DFT results

the gas-phase ion-pair formation e⁻ + Si(SiH3)F3 → SiF3⁻ + SiH3⁺ + e⁻ by CCSD(T)//ωB97X-D3(BJ) (remark: not checked against measurements) → minimum energy thermochemically required for the reaction at 0 K 9.27 eV
process HNO3(g) + e⁻ → HONO(g) + O⁺(g) + 2e⁻, parent molecule: nitric acid by r2SCAN-D4//ωB97X-D3(BJ) → minimum energy thermochemically required for the reaction at 0 K 17.18 eV
gas-phase dissociative ionization e⁻ + SiCl(OMe)3 → Si(OMe)3⁺ + Cl + 2 e⁻ by ωB97M-V//ωB97X-D3(BJ) (remark: not checked against measurements) → minimum energy thermochemically required for the reaction at 0 K 11.21 eV
gas-phase negative ion formation via e⁻ + HCOOH → O2CH + H⁻, parent molecule: formic acid by CCSD(T)//ωB97X-D3(BJ) (remark: not checked against measurements) → minimum energy thermochemically required for the reaction at 0 K 4.11 eV
Fe⁻ production from gas-phase FeO by electron attachment with O atom loss by B2GP-PLYP-D3(BJ)//ωB97X-D3(BJ) (remark: not checked against measurements) → minimum energy thermochemically required for the reaction at 0 K 3.30 eV
gas-phase dissociative electron attachment e⁻ + GaMe2(OEt) → GaMe2 + OEt⁻ by PBE0-D3(BJ)//ωB97X-D3(BJ) (remark: not checked against measurements) → minimum energy thermochemically required for the reaction at 0 K 2.38 eV
process CoCl2(OH)(g) + e⁻ → CoCl(OH)(g) + Cl⁺(g) + 2e⁻ by ωB97M-V//ωB97X-D3(BJ) (remark: not checked against measurements) → minimum energy thermochemically required for the reaction at 0 K 14.83 eV
gas-phase dissociative electron attachment e⁻ + AlMe2(nPr) → AlMe(nPr)⁻ + CH3 by ωB97M-V//ωB97X-D3(BJ) (remark: not checked against measurements) → minimum energy thermochemically required for the reaction at 0 K 2.63 eV
ionizing electron–IrF2(OH) collision in the gas phase that yields the IrF2 cation, a neutral OH fragment and 2 free electrons by PBE0-D3(BJ)//ωB97X-D3(BJ) (remark: not checked against measurements) → minimum energy thermochemically required for the reaction at 0 K 13.05 eV
gas-phase DI channel e⁻ + NbOCl → 2e⁻ + NbO⁺ + Cl by ωB97M-V//ωB97X-D3(BJ) (remark: not checked against measurements) → minimum energy thermochemically required for the reaction at 0 K 11.54 eV
ionizing electron–Bi(NH2)2 collision in the gas phase that yields the Bi(NH2) cation, a neutral NH2 fragment and 2 free electrons by CCSD(T)//ωB97X-D3(BJ) (remark: not checked against measurements) → minimum energy thermochemically required for the reaction at 0 K 9.23 eV
the gas-phase ion-pair formation e⁻ + Cu(OAc)2 → Cu(OAc)⁺ + OAc⁻ + e⁻ by r2SCAN-D4//ωB97X-D3(BJ) (remark: not checked against measurements) → minimum energy thermochemically required for the reaction at 0 K 8.99 eV
the gas-phase dissociative ionization e⁻ + WOCl4(SMe2) → WOCl3(SMe2) + Cl⁺ + 2 e⁻ by ωB97M-V//ωB97X-D3(BJ) (remark: not checked against measurements) → minimum energy thermochemically required for the reaction at 0 K 15.23 eV
the gas-phase dissociative ionization e⁻ + SiBrI2 → SiI2 + Br⁺ + 2 e⁻ by CCSD(T)//ωB97X-D3(BJ) (remark: not checked against measurements) → minimum energy thermochemically required for the reaction at 0 K 13.87 eV
gas-phase negative ion formation via e⁻ + PF2Br → PF2 + Br⁻ by r2SCAN-D4//ωB97X-D3(BJ) (remark: not checked against measurements) → minimum energy thermochemically required for the reaction at 0 K -0.30 eV
process SiFBr3(g) + e⁻ → SiBr3(g) + F⁺(g) + 2e⁻ by CCSD(T)//ωB97X-D3(BJ) (remark: not checked against measurements) → minimum energy thermochemically required for the reaction at 0 K 23.78 eV
gas-phase negative ion formation via e⁻ + AlCl(OH)2 → Al(OH)2⁻ + Cl by r2SCAN-D4//ωB97X-D3(BJ) (remark: not checked against measurements) → minimum energy thermochemically required for the reaction at 0 K 3.78 eV
ionizing electron–ZnCl(NSi2H6) collision in the gas phase that yields the ZnCl cation, a neutral NSi2H6 fragment and 2 free electrons by B2GP-PLYP-D3(BJ)//ωB97X-D3(BJ) (remark: not checked against measurements) → minimum energy thermochemically required for the reaction at 0 K 12.88 eV
gas-phase dissociative electron attachment e⁻ + Ru(dmbd)(CO)3 → Ru(dmbd)(CO)2⁻ + CO, dmbd: 2,3-dimethylbutadiene by r2SCAN-D4//ωB97X-D3(BJ) (remark: not checked against measurements) → minimum energy thermochemically required for the reaction at 0 K 0.54 eV
gas-phase dissociative ionization e⁻ + Ru(allyl)I → Ru(allyl)⁺ + I + 2 e⁻ by ωB97M-V//ωB97X-D3(BJ) (remark: not checked against measurements) → minimum energy thermochemically required for the reaction at 0 K 9.37 eV
gas-phase negative ion formation via e⁻ + MoFCl3 → MoCl3⁻ + F by CCSD(T)//ωB97X-D3(BJ) (remark: not checked against measurements) → minimum energy thermochemically required for the reaction at 0 K 2.10 eV
Sc(NH2)⁺ + NH2⁻ channel in the electron-impact ion-pair dissociation of gas-phase Sc(NH2)2 by ωB97M-V//ωB97X-D3(BJ) (remark: not checked against measurements; unsure, as CCSD(T) disagrees) → minimum energy thermochemically required for the reaction at 0 K 9.18 eV
electron-induced dipolar dissociation of gaseous SiH(OSiH3) into H⁻ and Si(OSiH3)⁺ by PBE0-D3(BJ)//ωB97X-D3(BJ) (remark: not checked against measurements) → minimum energy thermochemically required for the reaction at 0 K 8.77 eV
gas-phase dissociative electron attachment e⁻ + (SiMeCl2)2 → SiMeCl2⁻ + SiMeCl2, parent molecule: 1,1,2,2-tetrachloro-1,2-dimethyldisilane by PBE0-D3(BJ)//ωB97X-D3(BJ) (remark: not checked against measurements) → minimum energy thermochemically required for the reaction at 0 K 1.21 eV
gas-phase dissociative ionization e⁻ + StBu → (CH3)2CS⁺ + CH3 + 2 e⁻, parent molecule: tert-butanethiyl radical by r2SCAN-D4//ωB97X-D3(BJ) (remark: not checked against measurements) → minimum energy thermochemically required for the reaction at 0 K 9.50 eV
process TaBr4(g) + e⁻ → TaBr3(g) + Br⁺(g) + 2e⁻ by ωB97M-V//ωB97X-D3(BJ) (remark: not checked against measurements; a ground state's spin is unsure) → minimum energy thermochemically required for the reaction at 0 K 15.43 eV
the gas-phase dissociative electron attachment e⁻ + BHBr → BH + Br⁻ by CCSD(T)//ωB97X-D3(BJ) (remark: not checked against measurements) → minimum energy thermochemically required for the reaction at 0 K 0.23 eV
gas-phase negative ion formation via e⁻ + ZrF4(C2H4) → ZrF3(C2H4)⁻ + F by PBE0-D3(BJ)//ωB97X-D3(BJ) (remark: not checked against measurements) → minimum energy thermochemically required for the reaction at 0 K 3.95 eV
the gas-phase ion-pair formation e⁻ + SeOF2 → SeF2⁺ + O⁻ + e⁻ by PBE0-D3(BJ)//ωB97X-D3(BJ) (remark: not checked against measurements) → minimum energy thermochemically required for the reaction at 0 K 12.87 eV
CoCl2⁻ formation from gaseous CoCl2(PH3) by electron-induced dipolar dissociation with loss of PH3⁺ by ωB97M-V//ωB97X-D3(BJ) (remark: not checked against measurements) → minimum energy thermochemically required for the reaction at 0 K 7.94 eV
the gas-phase ion-pair formation e⁻ + C2F5I → CF3CFI⁺ + F⁻ + e⁻, parent molecule: pentafluoroiodoethane by CCSD(T)//ωB97X-D3(BJ) (remark: not checked against measurements) → minimum energy thermochemically required for the reaction at 0 K 10.07 eV
the gas-phase ion-pair formation e⁻ + RuEt(CO) → RuEt⁻ + CO⁺ + e⁻ by ωB97M-V//ωB97X-D3(BJ) (remark: not checked against measurements; spin-contaminated) → minimum energy thermochemically required for the reaction at 0 K 15.71 eV